Calculated properties

Within r²SCAN+D3(BJ)-ATM, Nb2Pd in I4/mcm (remark: doubtful: the average over energy may be far from the value at the Fermi level itself, and can even change the other way) is found to have a density of states within about 0.2 eV of the Fermi level of 1.032 states/eV per atom.
LaPd4Zn in F-43m was studied in GGA-PBEsol, where its density of states within about 0.2 eV of the Fermi level equals 0.397 states/eV per atom, its shear modulus (Hill average) equals 28.86 GPa, its Young's modulus (Hill average) equals 80.85 GPa, its elastic constant C11 equals 179.7 GPa, its elastic constant C12 equals 113.3 GPa and its elastic constant C44 equals 26.30 GPa.
Within r²SCAN, V4SnO2Se in P-6m2 is found to have a density of states within about 0.2 eV of the Fermi level of 0.433 states/eV per atom.
YFeO3 in R-3c was studied in r²SCAN+SOC, where its density of states within about 0.2 eV of the Fermi level equals 0.130 states/eV per atom, its largest spin moment on one atom equals 4.149 μB and its largest orbital moment on one atom, in size equals 0.013 μB.
Within vdW-DF3-opt2, LaC8 in P6/mmm is found to have a density of states within about 0.2 eV of the Fermi level of 0.191 states/eV per atom.
Pb5SiC2 in R3m was studied in DFT-LDA, where its density of states within about 0.2 eV of the Fermi level equals 0.229 states/eV per atom.
Within AM05, PdSn in P63/mmc is found to have a density of states within about 0.2 eV of the Fermi level of 0.465 states/eV per atom and a mean Fermi velocity of 8.141 10⁵ m/s.
Within HSE, L12 MnNi3 in Pm-3m (-0.8% biaxial strain in the (001) plane) is found to have a density of states within about 0.2 eV of the Fermi level of 0.305 states/eV per atom, a spin polarisation near the Fermi level of -22.08 %, a largest spin moment on one atom of 3.938 μB, an energy relative to the unstrained cell of 0.598 meV/atom and a mean in-plane stress, positive in tension of -1.317 GPa. Measurements on unstrained MnNi3 (Pm-3m) find an ordered moment of 3.18 μB (powder, for Mn, ordered, W = 0.905, neutron diffraction).